formula, symmetry, system, theory, remark, result
m-hafnia, -, "rhodium-on-hafnium substitution, minimum-energy configuration at every charge state", DD-r2SCAN, the spin is unsure; the supercell may bias an open shell's anisotropy; not checked against measurements, "slope of the formation energy with tensile biaxial strain in the (001) plane (charge +1, Fermi level at the valence band top) 161 meV/%; slope of the formation energy with tensile strain under uniaxial stress along [100] (charge +1, Fermi level at the valence band top) 41 meV/%"
bixbyite In2O3, Ia-3, "Os on In's site, in its lowest form at each charge", r²SCAN, the supercell may bias an open shell's anisotropy; not checked against measurements, "slope of the formation energy with tensile biaxial strain in the (001) plane (charge +3, Fermi level at the valence band top, minimum over orientations) -24 meV/%; slope of the formation energy with tensile biaxial strain in the (001) plane (charge +3, Fermi level at the valence band top, maximum over orientations) 2 meV/%; slope of the formation energy with tensile strain under uniaxial stress along [110] (charge +3, Fermi level at the valence band top, minimum over orientations) -17 meV/%; slope of the formation energy with tensile strain under uniaxial stress along [110] (charge +3, Fermi level at the valence band top, maximum over orientations) 1 meV/%"
beta-silicon nitride, -, "phosphorus–carbon defect pair (P_Si–C_Si), minimum-energy configuration at every charge state", HSE06, the supercell may bias an open shell's anisotropy; not checked against measurements, "slope of the formation energy with tensile biaxial strain in the (001) plane (charge 0) 331 meV/%; slope of the formation energy with tensile strain under uniaxial stress along [100] (charge 0, minimum over orientations) 72 meV/%; slope of the formation energy with tensile strain under uniaxial stress along [100] (charge 0, maximum over orientations) 132 meV/%"
monoclinic IGZO, P2/m, "fluorine–aluminum defect pair (F_i–Al_Ga), no cation disorder, lowest-energy defect geometry at each charge", HSEsol, the supercell may bias an open shell's anisotropy; not checked against measurements, slope of the formation energy with tensile biaxial strain in the (001) plane (charge 0) -200 meV/%; slope of the formation energy with tensile strain under uniaxial stress along [100] (charge 0) -55 meV/%
beta-gallium(III) oxide, -, "nickel-on-gallium substitution, minimum-energy configuration at every charge state", HSE06, the supercell may bias an open shell's anisotropy; not checked against measurements, slope of the formation energy with tensile biaxial strain in the (001) plane (charge 0) 47 meV/%; slope of the formation energy with tensile strain under uniaxial stress along [100] (charge 0) 34 meV/%
alpha-aluminum oxide, R-3c, "vacancy–silicon defect pair (V_Al–Si_Al), minimum-energy configuration at every charge state", HSE06, the supercell may bias an open shell's anisotropy; not checked against measurements, "slope of the formation energy with tensile biaxial strain in the (001) plane (charge 0) 83 meV/%; slope of the formation energy with tensile strain under uniaxial stress along [100] (charge 0, minimum over orientations) 15 meV/%; slope of the formation energy with tensile strain under uniaxial stress along [100] (charge 0, maximum over orientations) 44 meV/%"
monoclinic zirconium dioxide, -, "lithium-on-zirconium substitution, minimum-energy configuration at every charge state", HSE06, a doubtful state; the supercell may bias an open shell's anisotropy; not checked against measurements, slope of the formation energy with tensile biaxial strain in the (001) plane (charge 0) -36 meV/%; slope of the formation energy with tensile strain under uniaxial stress along [100] (charge 0) -65 meV/%
low quartz (silica), -, "oxygen–carbon defect pair (O_i–C_Si), minimum-energy configuration at every charge state", r²SCAN, the supercell may bias an open shell's anisotropy; not checked against measurements, "slope of the formation energy with tensile biaxial strain in the (001) plane (charge +1, Fermi level at the valence band top) 18 meV/%; slope of the formation energy with tensile strain under uniaxial stress along [100] (charge +1, Fermi level at the valence band top, minimum over orientations) -23 meV/%; slope of the formation energy with tensile strain under uniaxial stress along [100] (charge +1, Fermi level at the valence band top, maximum over orientations) 66 meV/%"
hexagonal La2O3, P-3m1, "C on O's site, in its lowest form at each charge", HSE06, the supercell may bias an open shell's anisotropy; not checked against measurements, "slope of the formation energy with tensile biaxial strain in the (001) plane (charge -1, Fermi level at the valence band top) -54 meV/%; slope of the formation energy with tensile strain under uniaxial stress along [100] (charge -1, Fermi level at the valence band top) -9 meV/%"
Si2N2O, Cmc21, "vacancy of Si next to interstitial H, in its lowest form at each charge", DD-r2SCAN, the supercell may bias an open shell's anisotropy; not checked against measurements, "slope of the formation energy with tensile biaxial strain in the (001) plane (charge -2, Fermi level at the valence band top) -101 meV/%; slope of the formation energy with tensile strain under uniaxial stress along [100] (charge -2, Fermi level at the valence band top) -81 meV/%"
cubic copper(I) oxide, Pn-3m, "hydrogen–chlorine defect pair (H_i–Cl_O), minimum-energy configuration at every charge state", HSE06, the supercell may bias an open shell's anisotropy; not checked against measurements, "slope of the formation energy with tensile biaxial strain in the (001) plane (charge +1, Fermi level at the valence band top, minimum over orientations) -37 meV/%; slope of the formation energy with tensile biaxial strain in the (001) plane (charge +1, Fermi level at the valence band top, maximum over orientations) -1 meV/%; slope of the formation energy with tensile strain under uniaxial stress along [110] (charge +1, Fermi level at the valence band top, minimum over orientations) -40 meV/%; slope of the formation energy with tensile strain under uniaxial stress along [110] (charge +1, Fermi level at the valence band top, maximum over orientations) 17 meV/%"
magnesium oxide, -, "carbon-on-oxygen substitution, minimum-energy configuration at every charge state", HSE06, the supercell may bias an open shell's anisotropy; not checked against measurements, "slope of the formation energy with tensile biaxial strain in the (001) plane (charge 0) -97 meV/%; slope of the formation energy with tensile strain under uniaxial stress along [110] (charge 0, minimum over orientations) -71 meV/%; slope of the formation energy with tensile strain under uniaxial stress along [110] (charge 0, maximum over orientations) -21 meV/%"